Simulation summary

According to HSE06 on r2SCAN geometries, an In atom (bonded to 5 O; to 6 O without the defect; 2.62 Å from the defect) at an O vacancy (charge +2; the missing O was bonded to 1 In, 1 Ga and 2 Zn; nearest metals Zn at 2.2 Å, Ga at 2.3 Å, Zn at 2.4 Å, In at 2.6 Å and Zn at 3.4 Å) in amorphous 2:1:3 indium-gallium-zinc oxide (remark: such values missed their lab check, which had only other elements; a learned potential made the glass) has a quadrupole coupling C_Q of ¹¹⁵In of 203 MHz.
At the r2SCAN level, an In atom (bonded to 5 O; 2.77 Å from the defect) at interstitial H (charge +1; as a hydroxyl; nearest metals Ga at 2.2 Å, Ga at 2.5 Å, In at 2.7 Å, In at 2.8 Å and Ga at 2.8 Å) in amorphous InGaO_x (In/Ga = 2/1) (remark: such values missed their lab check, which had only other elements; a learned potential made the glass; the sign means little, as η is near 1) shows a quadrupole coupling C_Q of ¹¹⁵In of -199 MHz and a field-gradient asymmetry η of 0.98.
At the HSE06 on r2SCAN geometries level, an In atom (bonded to 5 O; 3.99 Å from the defect) at an O vacancy with one H 3.8 Å away (charge -1; as H on metal; the missing O was bonded to 3 In and 1 Zn; the metals nearest to the vacant site are Zn at 1.8 Å, In at 1.8 Å, In at 2.2 Å, Zn at 2.9 Å and In at 3.2 Å) in amorphous InZnO_x (In/Zn = 2/1) (remark: such values missed their lab check, which had only other elements; a learned potential made the glass; it may ionize in a larger cell; metals trap two of the electrons, and in HSE06 such forms are almost never as stable as charge +1) shows a quadrupole coupling C_Q of ¹¹⁵In of -154 MHz.
At the HSE06 on r2SCAN geometries level, an In atom (bonded to 6 O; to 5 O without the defect; 3.52 Å from the defect) at interstitial H (charge -1; as a hydroxyl; nearest metals Zn at 2.3 Å, Zn at 2.6 Å, In at 2.7 Å, In at 2.7 Å and In at 3.0 Å) in amorphous In-Zn oxide (In:Zn = 5:1) (remark: such values missed their lab check, which had only other elements; a learned potential made the glass; it may ionize in a larger cell; metals trap two of the electrons, and in HSE06 such forms are almost never as stable as charge +1; includes a lasting rearrangement of the glass) shows a quadrupole coupling C_Q of ¹¹⁵In of -237 MHz.
According to HSE06 on r2SCAN geometries, an In atom (bonded to 6 O; 3.32 Å from the defect) at interstitial H (charge +1; as a hydroxyl; nearest metals Zn at 2.3 Å, Ga at 2.4 Å, In at 2.6 Å, Ga at 3.0 Å and In at 3.0 Å) in amorphous 3:2:1 indium-gallium-zinc oxide (remark: such values missed their lab check, which had only other elements; a learned potential made the glass) has a quadrupole coupling C_Q of ¹¹⁵In of 267 MHz.
At the LAK on r2SCAN geometries level, an In atom (bonded to 6 O; 2.62 Å from the defect) at interstitial H (charge -1; as H on metal; nearest metals In at 1.7 Å, In at 2.2 Å, In at 2.6 Å, In at 2.8 Å and In at 2.9 Å) in non-crystalline In₂O₃ (remark: such values missed their lab check, which had only other elements; a learned potential made the glass; usually not the lowest form at this charge) shows a quadrupole coupling C_Q of ¹¹⁵In of -199 MHz.
According to HSE06 on r2SCAN geometries, an In atom (bonded to 6 O; 3.82 Å from the defect) at interstitial H (charge -1; as a hydroxyl; nearest metals Zn at 2.4 Å, Ga at 2.6 Å, In at 2.7 Å, In at 2.8 Å and Ga at 3.0 Å) in amorphous 2:3:1 indium-gallium-zinc oxide (remark: such values missed their lab check, which had only other elements; a learned potential made the glass; it may ionize in a larger cell; metals trap two of the electrons, and in HSE06 such forms are almost never as stable as charge +1) has a quadrupole coupling C_Q of ¹¹⁵In of -94 MHz.
At the r2SCAN level, an In atom (bonded to 5 O; to 6 O without the defect; 2.16 Å from the defect) at an O vacancy (charge 0; the missing O was bonded to 4 In; nearest metals In at 1.5 Å, In at 2.2 Å, In at 2.2 Å, In at 2.5 Å and In at 3.7 Å) in amorphous InGaO_x (In/Ga = 3/1) (remark: such values missed their lab check, which had only other elements; a learned potential made the glass; the sign means little, as η is near 1) shows a quadrupole coupling C_Q of ¹¹⁵In of -77 MHz and a field-gradient asymmetry η of 0.90.
At the LAK on r2SCAN geometries level, an In atom (bonded to 4 O; to 5 O without the defect; 2.50 Å from the defect) at an O vacancy holding one H (charge +1; as H on metal; the missing O was bonded to 2 In and 2 Zn; nearest metals Zn at 1.9 Å, Zn at 1.9 Å, In at 2.1 Å, In at 2.5 Å and Zn at 3.7 Å) in amorphous 3:1:1 indium-gallium-zinc oxide (remark: such values missed their lab check, which had only other elements; a learned potential made the glass) shows a quadrupole coupling C_Q of ¹¹⁵In of 280 MHz.
At the r2SCAN level, an In atom (bonded to 4 O and 1 H; to 6 O without the defect; 1.91 Å from the defect) at interstitial H (charge -1; as H on metal; nearest metals Ga at 1.8 Å, In at 1.9 Å, Ga at 3.1 Å, Ga at 3.3 Å and Ga at 3.3 Å) in amorphous 1:3:2 indium-gallium-zinc oxide (remark: such values missed their lab check, which had only other elements; a learned potential made the glass; usually not the lowest form at this charge; includes a lasting rearrangement of the glass) shows a quadrupole coupling C_Q of ¹¹⁵In of -273 MHz and a field-gradient asymmetry η of 0.15.
At the r2SCAN level, an In atom (bonded to 5 O at 2.04 to 2.52 Å) in non-crystalline InGaZnO₄ formed by cooling at 3 kelvin per picosecond (defect-free, quenched sample 6) (remark: such values missed their lab check, which had only other elements; a learned potential made the glass) shows a quadrupole coupling C_Q of ¹¹⁵In of -261 MHz and a field-gradient asymmetry η of 0.54.
According to HSE06 on r2SCAN geometries, an In atom (with a share of the trapped electrons; neighbours O at 2.17, 2.30, 2.33 and 2.58 Å; nearest metal In at 3.02 Å; 1.56 Å from the defect) at an O vacancy holding one H (charge -1; as H on metal; the missing O was bonded to 2 In and 1 Ga; nearest metals In at 1.6 Å, In at 2.1 Å, Ga at 2.4 Å, Zn at 3.6 Å and In at 3.9 Å) in amorphous 10:1:1 indium-gallium-zinc oxide (remark: such values missed their lab check, which had only other elements; a learned potential made the glass; it may ionize in a larger cell; metals trap two of the electrons, and in HSE06 such forms are almost never as stable as charge +1; the sign means little, as η is near 1) has a quadrupole coupling C_Q of ¹¹⁵In of -230 MHz and a field-gradient asymmetry η of 0.98.
At the r2SCAN level, an In atom (bonded to 4 O; to 5 O without the defect; 3.54 Å from the defect) at an O vacancy holding two H (charge +2; as one H on metal and a hydroxyl; the missing O was bonded to 1 In, 1 Ga and 1 Zn; nearest metals Ga at 1.7 Å, In at 2.3 Å, Zn at 2.4 Å, In at 3.3 Å and Zn at 3.4 Å) in amorphous 2:1:2 indium-gallium-zinc oxide (remark: such values missed their lab check, which had only other elements; a learned potential made the glass) shows a quadrupole coupling C_Q of ¹¹⁵In of 276 MHz and a field-gradient asymmetry η of 0.37.
At the LAK on r2SCAN geometries level, an In atom (bonded to 6 O; 3.61 Å from the defect) at an O vacancy holding one H (charge -1; as H on metal; the missing O was bonded to 1 In, 1 Ga and 1 Zn; nearest metals Zn at 1.5 Å, In at 2.1 Å, Ga at 2.5 Å, Zn at 3.3 Å and Zn at 3.4 Å) in amorphous 5:1:3 indium-gallium-zinc oxide (remark: such values missed their lab check, which had only other elements; a learned potential made the glass; it may ionize in a larger cell; metals trap two of the electrons, and in HSE06 such forms are almost never as stable as charge +1; the sign means little, as η is near 1) shows a quadrupole coupling C_Q of ¹¹⁵In of 119 MHz.
According to r2SCAN, an In atom (bonded to 5 O at 2.10 to 2.23 Å) in amorphous 5:1:6 indium-gallium-zinc oxide (defect-free, quenched sample 7) (remark: such values missed their lab check, which had only other elements; a learned potential made the glass) has a quadrupole coupling C_Q of ¹¹⁵In of 169 MHz and a field-gradient asymmetry η of 0.79.
At the r2SCAN level, an In atom (with a share of the trapped electrons; neighbours O at 2.19, 2.22, 2.32 and 2.33 Å; nearest metal Ga at 2.78 Å; 2.63 Å from the defect) at interstitial H (charge -1; as a hydroxyl; nearest metals Ga at 2.4 Å, In at 2.6 Å, Ga at 2.7 Å, Ga at 2.9 Å and Ga at 2.9 Å) in amorphous InGaO_x (In/Ga = 1/5) (remark: such values missed their lab check, which had only other elements; a learned potential made the glass; metals trap two of the electrons, and in HSE06 such forms are almost never as stable as charge +1) shows a quadrupole coupling C_Q of ¹¹⁵In of -343 MHz and a field-gradient asymmetry η of 0.69.